Q: What does ωB97M-V//ωB97X-D3(BJ) give for Cl⁻ production by DEA to gas-phase SnF$_{3}$Cl with SnF$_{3}$ as the neutral fragment (remark: not checked against measurements)?
A: The thermodynamic threshold energy at 0 K is -0.04 eV.

Task: estimate the r2SCAN-D4//ωB97X-D3(BJ) result for the appearance of I⁺ from gaseous WI$_{6}$ under electron impact (co-products: WI$_{5}$ + 2 e⁻) (remark: not checked against measurements; includes a large, rough spin-orbit shift; the neutral has a lower form).
Answer: thermodynamic threshold energy at 0 K 11.33 eV

Q: What does CCSD(T)//ωB97X-D3(BJ) give for the gas-phase dissociative ionization e⁻ + HfCpH2 → HfCpH⁺ + H + 2 e⁻ (remark: not checked against measurements)?
A: The thermodynamic threshold energy at 0 K is 9.37 eV.

Task: estimate the r2SCAN-D4//ωB97X-D3(BJ) result for the gas-phase ion-pair formation e⁻ + AlH3(py) → AlH2(py)⁺ + H⁻ + e⁻ (py: pyridine) (remark: not checked against measurements).
Answer: thermodynamic threshold energy at 0 K 7.95 eV

Q: What does CCSD(T)//ωB97X-D3(BJ) give for the appearance of O⁺ from gaseous WO(NH$_{2}$)$_{2}$ under electron impact (co-products: W(NH$_{2}$)$_{2}$ + 2 e⁻) (remark: not checked against measurements; a large triples correction; a ground state's spin is unsure)?
A: The thermodynamic threshold energy at 0 K is 21.60 eV.

Q: What does B2GP-PLYP-D3(BJ)//ωB97X-D3(BJ) give for dissociative ionization of gaseous AlCl2(OH) by electron impact to give AlCl2 + OH⁺ + 2 e⁻ (remark: not checked against measurements)?
A: The thermodynamic threshold energy at 0 K is 18.32 eV.

Q: What does B2GP-PLYP-D3(BJ)//ωB97X-D3(BJ) give for I⁻ production by DEA to gas-phase MnI$_{3}$ with MnI$_{2}$ as the neutral fragment (remark: not checked against measurements)?
A: The thermodynamic threshold energy at 0 K is -2.11 eV.

Task: estimate the ωB97M-V//ωB97X-D3(BJ) result for the gas-phase dissociative electron attachment e⁻ + SnCl2(NH3) → SnCl(NH3) + Cl⁻ (remark: not checked against measurements).
Answer: thermodynamic threshold energy at 0 K 0.58 eV